First-principles data

Formula & Symmetry & Case & Functional & Remark & Result \\
\hline
B1 magnesium oxide & - & Li–Ga complex (Li$_{\mathrm{Mg}}$–Ga$_{\mathrm{Mg}}$), in the q = 0 charge state & r2SCAN & such values missed their lab check & initial-state O 1s binding-energy shift from the perfect crystal (mean over 2 atoms 1.5 Å from the defect's centre) 0.30 eV; initial-state O 1s binding-energy shift from the perfect crystal (mean over 2 atoms 2.6 Å from the defect's centre, the lower in value of 2 sorts there) -0.43 eV; initial-state O 1s binding-energy shift from the perfect crystal (mean over 2 atoms 2.6 Å from the defect's centre, the higher in value of 2 sorts there) 0.60 eV; initial-state O 1s binding-energy shift from the perfect crystal (mean over 2 atoms 3.3 Å from the defect's centre, the lower in value of 2 sorts there) -0.42 eV; initial-state O 1s binding-energy shift from the perfect crystal (mean over 2 atoms 3.3 Å from the defect's centre, the higher in value of 2 sorts there) 0.54 eV \\
HZO & Pc, no. 7 & Ga–Ga complex (Ga$_{\mathrm{Hf}}$–Ga$_{\mathrm{Hf}}$), ferroelectric orthorhombic phase with alternating (001) planes of Hf and Zr, q = -2 & r2SCAN & such values missed their lab check & initial-state O 1s binding-energy shift from the perfect crystal (mean over 2 atoms 2.9 Å from the defect's centre, the higher in value of 2 sorts there) -0.21 eV; initial-state O 1s binding-energy shift from the perfect crystal (one atom 3.3 Å from the defect's centre) -0.28 eV; initial-state O 1s binding-energy shift from the perfect crystal (one atom 3.5 Å from the defect's centre) -0.23 eV; initial-state O 1s binding-energy shift from the perfect crystal (one atom 3.6 Å from the defect's centre) -0.89 eV; initial-state O 1s binding-energy shift from the perfect crystal (one atom 3.7 Å from the defect's centre) -0.26 eV; initial-state O 1s binding-energy shift from the perfect crystal (one atom 3.8 Å from the defect's centre) -0.36 eV \\
m-zirconia & - & Y–Ta complex (Y$_{\mathrm{Zr}}$–Ta$_{\mathrm{Zr}}$), in the q = 0 charge state & r2SCAN & such values missed their lab check & initial-state O 1s binding-energy shift from the perfect crystal (one atom 3.0 Å from the defect's centre, the lower in value of 2 sorts there) -0.13 eV; initial-state O 1s binding-energy shift from the perfect crystal (one atom 3.0 Å from the defect's centre, the higher in value of 2 sorts there) 0.23 eV; initial-state O 1s binding-energy shift from the perfect crystal (one atom 3.4 Å from the defect's centre) -0.28 eV; initial-state O 1s binding-energy shift from the perfect crystal (one atom 3.8 Å from the defect's centre, the lower in value of 2 sorts there) -0.23 eV; initial-state O 1s binding-energy shift from the perfect crystal (one atom 3.8 Å from the defect's centre, the higher in value of 2 sorts there) 0.17 eV; initial-state O 1s binding-energy shift from the perfect crystal (one atom 4.0 Å from the defect's centre) 0.28 eV \\
rhombohedral lanthanum aluminate & - & H–H complex (H$_{\mathrm{i}}$–H$_{\mathrm{i}}$), in the q = 0 charge state & r2SCAN & such values missed their lab check & initial-state O 1s binding-energy shift from the perfect crystal (mean over 2 atoms 2.0 Å from the defect's centre) 0.07 eV; initial-state O 1s binding-energy shift from the perfect crystal (mean over 2 atoms 2.1 Å from the defect's centre) -0.17 eV; initial-state O 1s binding-energy shift from the perfect crystal (mean over 2 atoms 3.1 Å from the defect's centre) 0.02 eV; initial-state O 1s binding-energy shift from the perfect crystal (mean over 2 atoms 3.3 Å from the defect's centre) 0.02 eV; initial-state O 1s binding-energy shift from the perfect crystal (mean over 4 atoms 4.2 Å from the defect's centre) 0.14 eV \\
zircon-type hafnium silicate & - & Y–Ti complex (Y$_{\mathrm{Hf}}$–Ti$_{\mathrm{Hf}}$), in the q = -1 charge state & r2SCAN & such values missed their lab check & initial-state O 1s binding-energy shift from the perfect crystal (one atom 1.2 Å from the defect's centre) -0.56 eV; initial-state O 1s binding-energy shift from the perfect crystal (one atom 1.3 Å from the defect's centre) -0.31 eV; initial-state O 1s binding-energy shift from the perfect crystal (mean over 2 atoms 2.6 Å from the defect's centre) -0.12 eV; initial-state O 1s binding-energy shift from the perfect crystal (mean over 2 atoms 2.8 Å from the defect's centre) -0.76 eV; initial-state O 1s binding-energy shift from the perfect crystal (one atom 3.1 Å from the defect's centre) -0.57 eV; initial-state O 1s binding-energy shift from the perfect crystal (one atom 3.2 Å from the defect's centre) -0.49 eV \\
hexagonal germanium dioxide & - & Y–Al complex (Y$_{\mathrm{Ge}}$–Al$_{\mathrm{Ge}}$), in the q = 0 charge state & r2SCAN & such values missed their lab check & initial-state O 1s binding-energy shift from the perfect crystal (one atom 0.9 Å from the defect's centre) 1.70 eV; initial-state O 1s binding-energy shift from the perfect crystal (one atom 1.2 Å from the defect's centre) 1.15 eV; initial-state O 1s binding-energy shift from the perfect crystal (one atom 2.2 Å from the defect's centre) -1.48 eV; initial-state Ge 2p binding-energy shift from the perfect crystal (one atom 2.7 Å from the defect's centre) 0.38 eV; initial-state O 1s binding-energy shift from the perfect crystal (one atom 2.8 Å from the defect's centre) -1.47 eV; initial-state O 1s binding-energy shift from the perfect crystal (one atom 3.0 Å from the defect's centre) -0.17 eV \\
β-gallium oxide & C2/m, no. 12 & Li–Cl complex (Li$_{\mathrm{Ga}}$–Cl$_{\mathrm{O}}$), defect charge -1, 4-fold Ga site (Ga–O 1.84–1.87 Å) and 3-fold O site (O–Ga 1.84–1.94 Å) & r2SCAN & such values missed their lab check & initial-state O 1s binding-energy shift from the perfect crystal (mean over 2 atoms 4.0 Å from the defect's centre) -0.15 eV \\
α-quartz SiO2 & P3221 & B on Si's site next to interstitial Cu, charge 0 & r2SCAN & such values missed their lab check & initial-state O 1s binding-energy shift from the perfect crystal (one atom 3.1 Å from the defect's centre) 0.24 eV; initial-state O 1s binding-energy shift from the perfect crystal (one atom 3.2 Å from the defect's centre) 1.21 eV; initial-state O 1s binding-energy shift from the perfect crystal (one atom 3.3 Å from the defect's centre) 0.05 eV; initial-state O 1s binding-energy shift from the perfect crystal (one atom 3.4 Å from the defect's centre) 0.66 eV; initial-state Si 2p binding-energy shift from the perfect crystal (one atom 3.5 Å from the defect's centre) -0.32 eV; initial-state Si 2p binding-energy shift from the perfect crystal (one atom 3.6 Å from the defect's centre) 0.41 eV \\
hexagonal La2O3 & P-3m1 & F on O's site next to Zr on La's site, charge 0, on the O site with 6 La at 2.73 Å & r2SCAN & such values missed their lab check & initial-state O 1s binding-energy shift from the perfect crystal (one atom 3.6 Å from the defect's centre, the lower in value of 2 sorts there) 0.05 eV; initial-state O 1s binding-energy shift from the perfect crystal (one atom 3.6 Å from the defect's centre, the higher in value of 2 sorts there) 0.31 eV; initial-state O 1s binding-energy shift from the perfect crystal (one atom 4.2 Å from the defect's centre) 0.03 eV; initial-state O 1s binding-energy shift from the perfect crystal (one atom 4.3 Å from the defect's centre) -0.01 eV \\
m-hafnium oxide & - & Zr–Y complex (Zr$_{\mathrm{Hf}}$–Y$_{\mathrm{Hf}}$), in the q = -1 charge state & r2SCAN & such values missed their lab check & initial-state O 1s binding-energy shift from the perfect crystal (one atom 0.7 Å from the defect's centre) -0.52 eV; initial-state O 1s binding-energy shift from the perfect crystal (one atom 2.4 Å from the defect's centre) -0.46 eV; initial-state O 1s binding-energy shift from the perfect crystal (one atom 2.5 Å from the defect's centre, the lower in value of 2 sorts there) -0.50 eV; initial-state O 1s binding-energy shift from the perfect crystal (one atom 2.5 Å from the defect's centre, the higher in value of 2 sorts there) -0.18 eV; initial-state O 1s binding-energy shift from the perfect crystal (mean over 2 atoms 2.9 Å from the defect's centre) -0.17 eV; initial-state O 1s binding-energy shift from the perfect crystal (one atom 3.0 Å from the defect's centre, the lower in value of 2 sorts there) -0.41 eV \\